Calculated properties

* antipolar orthorhombic (Pbca) Hf0.25Zr0.75O2 with Gd on 12.5% of the cation sites and compensating vacancies on 3.12% of the O sites, stress-free, one quasi-random Zr21Hf7Gd4O62 cell: DFT-LDA (remark: not checked against measurements) pseudocubic short-axis length 5.050 Å, intermediate axis length of the pseudocubic unit cell 5.096 Å, largest pseudocubic lattice parameter 5.189 Å
* antipolar Pbca phase of HfO2 with Sr substituted on 6.25% of the cation sites and 3.12% of the O sites vacant for charge compensation, coherent with the (001) plane of the polar phase at 0% biaxial strain, in its own most stable orientation, one SQS supercell (Hf30Sr2O62): r2SCAN meta-GGA (remark: not checked against measurements) pseudocubic short-axis length 5.036 Å, intermediate axis length of the pseudocubic unit cell 5.127 Å, largest pseudocubic lattice parameter 5.274 Å
* antipolar orthorhombic (Pbca) ZrO2 with Sc on 6.25% of the cation sites and Mo on 3.12% of the cation sites, stress-free, one quasi-random Zr29Sc2MoO64 cell: DFT-LDA (remark: not checked against measurements) pseudocubic short-axis length 4.974 Å, intermediate axis length of the pseudocubic unit cell 5.022 Å, largest pseudocubic lattice parameter 5.199 Å
* Ca-substituted polar orthorhombic Hf0.5Zr0.5O2 with Ca on 6.25% of cation sites and 3.12% of the O sites vacant to compensate it, coherent with the (111) plane of the polar phase at +2% biaxial strain, in its own most stable orientation, one SQS supercell (Hf15Zr15Ca2O62): DFT-LDA (remark: not checked against measurements) pseudocubic short-axis length 5.046 Å, intermediate axis length of the pseudocubic unit cell 5.085 Å, largest pseudocubic lattice parameter 5.225 Å
* Hf0.5Zr0.5O2 in the monoclinic P21/c phase, Y substituting on 3.12% of cation sites and F on 1.56% of anion sites, stress-free, Zr16Hf15YO63F SQS supercell, one configuration: r2SCAN+rVV10 (remark: not checked against measurements) pseudocubic short-axis length 5.123 Å, intermediate axis length of the pseudocubic unit cell 5.213 Å, largest pseudocubic lattice parameter 5.287 Å
* holmium-doped tetragonal ZrO2 (space group P42/nmc) with Ho on 18.8% of its cation sites and compensating vacancies on 4.69% of its O sites, stress-free, Zr26Ho6O61 SQS supercell, one configuration: r2SCAN+rVV10 (remark: not checked against measurements; nearer to cubic than to tetragonal) pseudocubic short-axis length 5.140 Å, intermediate axis length of the pseudocubic unit cell 5.143 Å, largest pseudocubic lattice parameter 5.146 Å
* P21/c monoclinic HfO2 in which Se occupies 1.56% of the anion sites, Hf32O63Se periodic cell, no epitaxial constraint, relaxed lattice: r2SCAN+rVV10 (remark: not checked against measurements) pseudocubic short-axis length 5.103 Å, intermediate axis length of the pseudocubic unit cell 5.223 Å, largest pseudocubic lattice parameter 5.233 Å
* silicon and cerium co-doped tetragonal-phase HfO2 (P42/nmc), at 3.12% and 3.12% of cation sites, respectively, stress-free, Hf30SiCeO64 SQS supercell, one configuration: DFT-LDA (remark: not checked against measurements; the tetragonal cell is distorted, and is tetragonal only on average) pseudocubic short-axis length 5.011 Å, intermediate axis length of the pseudocubic unit cell 5.032 Å, largest pseudocubic lattice parameter 5.139 Å
* antipolar Pbca phase of Hf0.25Zr0.75O2 with Y substituted on 6.25% of the cation sites and 1.56% of the O sites vacant for charge compensation, stress-free, Zr23Hf7Y2O63 SQS supercell, one configuration: r2SCAN meta-GGA pseudocubic short-axis length 5.053 Å, intermediate axis length of the pseudocubic unit cell 5.118 Å, largest pseudocubic lattice parameter 5.272 Å
* polar orthorhombic (Pca21) ZrO2, clamped to the polar phase's (101) plane at 0% biaxial strain, in its own lowest orientation: DFT-LDA (remark: not checked against measurements) pseudocubic short-axis length 5.016 Å, intermediate axis length of the pseudocubic unit cell 5.031 Å, largest pseudocubic lattice parameter 5.213 Å
* (Ge, Sn):ZrO2, antipolar orthorhombic Pbca, Ge/(all cations) = 6.25%, Sn/(all cations) = 6.25%, stress-free, Zr28Ge2Sn2O64 SQS supercell, one configuration: r2SCAN meta-GGA (remark: not checked against measurements) pseudocubic short-axis length 5.035 Å, intermediate axis length of the pseudocubic unit cell 5.080 Å, largest pseudocubic lattice parameter 5.235 Å
* antipolar orthorhombic (Pbca) HfO2 with Ce on 6.25% of the cation sites, clamped to the polar phase's (001) plane at +3% biaxial strain, in its own lowest orientation, one quasi-random Hf30Ce2O64 cell: DFT-LDA (remark: not checked against measurements) pseudocubic short-axis length 4.855 Å, intermediate axis length of the pseudocubic unit cell 5.156 Å, largest pseudocubic lattice parameter 5.356 Å
* antipolar Pbca phase of Hf0.5Zr0.5O2 with Sr substituted on 6.25% of the cation sites and 3.12% of the O sites vacant for charge compensation, coherent with the (001) plane of the polar phase at 0% biaxial strain, in its own most stable orientation, one SQS supercell (Hf15Zr15Sr2O62): DFT-LDA (remark: not checked against measurements) pseudocubic short-axis length 5.002 Å, intermediate axis length of the pseudocubic unit cell 5.052 Å, largest pseudocubic lattice parameter 5.219 Å
* Sc-substituted polar orthorhombic Hf0.5Zr0.5O2 with Sc on 12.5% of cation sites and 3.12% of the O sites vacant to compensate it, coherent with the (001) plane of the polar phase at +2% biaxial strain, in its own most stable orientation, one SQS supercell (Hf14Zr14Sc4O62): r2SCAN+rVV10 (remark: not checked against measurements) pseudocubic short-axis length 4.989 Å, intermediate axis length of the pseudocubic unit cell 5.145 Å, largest pseudocubic lattice parameter 5.320 Å
* (Ge, Ce):Hf0.5Zr0.5O2, antipolar orthorhombic Pbca, Ge/(all cations) = 6.25%, Ce/(all cations) = 6.25%, stress-free, Hf14Zr14Ge2Ce2O64 SQS supercell, one configuration: r2SCAN meta-GGA (remark: not checked against measurements) pseudocubic short-axis length 5.044 Å, intermediate axis length of the pseudocubic unit cell 5.091 Å, largest pseudocubic lattice parameter 5.242 Å
* antipolar Pbca phase of ZrO2 with Ba substituted on 6.25% of the cation sites and 3.12% of the O sites vacant for charge compensation, coherent with the (111) plane of the polar phase at 0% biaxial strain, in its own most stable orientation, one SQS supercell (Zr30Ba2O62): r2SCAN+rVV10 (remark: not checked against measurements) pseudocubic short-axis length 5.033 Å, intermediate axis length of the pseudocubic unit cell 5.155 Å, largest pseudocubic lattice parameter 5.314 Å
* non-polar orthorhombic (Pbcn) HfO2 with La on 3.12% of the cation sites and V on 3.12% of the cation sites, stress-free, one quasi-random Hf30LaVO64 cell: r2SCAN meta-GGA (remark: not checked against measurements) pseudocubic short-axis length 4.920 Å, intermediate axis length of the pseudocubic unit cell 5.219 Å, largest pseudocubic lattice parameter 5.741 Å
* Er-substituted polar orthorhombic ZrO2 with Er on 6.25% of cation sites and 1.56% of the O sites vacant to compensate it, coherent with the (001) plane of the polar phase at -2% biaxial strain, in its own most stable orientation, one SQS supercell (Zr30Er2O63): DFT-LDA (remark: not checked against measurements) pseudocubic short-axis length 4.930 Å, intermediate axis length of the pseudocubic unit cell 5.115 Å, largest pseudocubic lattice parameter 5.246 Å
* antipolar Pbca phase of ZrO2 with Nd substituted on 6.25% of the cation sites and 1.56% of the O sites vacant for charge compensation, coherent with the (111) plane of the polar phase at -2% biaxial strain, in its own most stable orientation, one SQS supercell (Zr30Nd2O63): DFT-LDA (remark: not checked against measurements) pseudocubic short-axis length 4.977 Å, intermediate axis length of the pseudocubic unit cell 5.028 Å, largest pseudocubic lattice parameter 5.193 Å
* polar orthorhombic (Pca21) ZrO2 with Zn on 3.12% of the cation sites and compensating vacancies on 1.56% of the O sites, clamped to the polar phase's (001) plane at +2% biaxial strain, in its own lowest orientation, one quasi-random Zr31ZnO63 cell: DFT-LDA (remark: not checked against measurements) pseudocubic short-axis length 4.948 Å, intermediate axis length of the pseudocubic unit cell 5.114 Å, largest pseudocubic lattice parameter 5.310 Å
* P21/c monoclinic Hf0.5Zr0.5O2 in which Se occupies 6.25% of the anion sites, stress-free, Hf16Zr16O60Se4 SQS supercell, one configuration: r2SCAN+rVV10 (remark: not checked against measurements) pseudocubic short-axis length 5.206 Å, intermediate axis length of the pseudocubic unit cell 5.244 Å, largest pseudocubic lattice parameter 5.295 Å
* magnesium-doped tetragonal Hf0.75Zr0.25O2 (space group P42/nmc) with Mg on 6.25% of its cation sites and compensating vacancies on 3.12% of its O sites, stress-free, Hf23Zr7Mg2O62 SQS supercell, one configuration: DFT-LDA (remark: not checked against measurements; the tetragonal cell is distorted, and is tetragonal only on average) pseudocubic short-axis length 5.020 Å, intermediate axis length of the pseudocubic unit cell 5.023 Å, largest pseudocubic lattice parameter 5.081 Å
* antipolar orthorhombic (Pbca) HfO2 with Ag on 6.25% of the cation sites and compensating vacancies on 4.69% of the O sites, stress-free, one quasi-random Hf30Ag2O61 cell: DFT-LDA (remark: not checked against measurements) pseudocubic short-axis length 4.937 Å, intermediate axis length of the pseudocubic unit cell 5.045 Å, largest pseudocubic lattice parameter 5.173 Å
* polar orthorhombic ZrO2 (S.G. 29, Pca21), 1.56% O site vacancies, uncompensated, Zr32O63 supercell in its lowest-energy orientation, clamped to the 0% biaxially strained (111) plane of the polar phase: DFT (PBEsol) (remark: not checked against measurements) pseudocubic short-axis length 5.052 Å, intermediate axis length of the pseudocubic unit cell 5.062 Å, largest pseudocubic lattice parameter 5.252 Å